With LDA on r2SCAN+rVV10 geometries, we obtain for a free-standing (100) film of 6 cation layers cut from θ (C2/m) Al2O3 (indexed on a 11.8 × 2.9 × 5.6 Å cell, 2×1 cell, with 2 H2O taken up on each face per 33 Å² cell) (remark: not checked against measurements; sensitive to the arrangement of H) a magnitude of the difference between its faces' vacuum levels of 0.00 eV.
Calculations on a free-standing (1̄11) slab of monoclinic (P21/c) Hf₀.₅Zr₀.₅O₂ with 5 cation layers (cations ordered in alternating Hf and Zr planes, 4 H₂O per surface, in-plane cell area 44 Å²) with LDA on r2SCAN+rVV10 geometries (remark: not checked against measurements; some molecules are loosely bound and turn easily; sensitive to the arrangement of H) yield a magnitude of the difference between its faces' vacuum levels of 0.03 eV.
With r2SCAN+rVV10, we obtain for a free-standing (1̄11) slab of monoclinic (P21/c) ZrO₂ with 5 cation layers (with 3 adsorbed HCl per face in a 44 Å² surface unit cell) (remark: not checked against measurements; sensitive to the arrangement of H) a magnitude of the difference between its faces' vacuum levels of 0.00 eV and a change in ionisation energy from the bare film (from the bulk band edge, mean of both faces) of 1.61 eV.
With r2SCAN on r2SCAN+rVV10 geometries, we obtain for a free-standing (-111) film of 5 cation layers cut from monoclinic (P21/c) HfO2 (with 1 HCl taken up on each face per 44 Å² cell) (remark: not checked against measurements; sensitive to the arrangement of H) a magnitude of the difference between its faces' vacuum levels of 0.00 eV.
With LDA on r2SCAN+rVV10 geometries, we obtain for a free-standing rutile (P42/mnm) TiO₂(101) slab with 6 cation layers (2 adsorbed HCl per face in a 2×1 cell (50 Å²)) (remark: not checked against measurements; sensitive to the arrangement of H) a magnitude of the difference between its faces' vacuum levels of 0.00 eV.
Calculations on a freestanding 6-cation-layer (2̄01) slab cleaved from bulk C2/m β-Ga₂O₃ (indexed on a 12.2 × 3.0 × 5.8 Å cell, 2×1 cell, with 2 × (O replaced by NH) on each face per 45 Å² cell) with LDA on r2SCAN+rVV10 geometries (remark: not checked against measurements; sensitive to the arrangement of H) yield a magnitude of the difference between its faces' vacuum levels of 0.01 eV.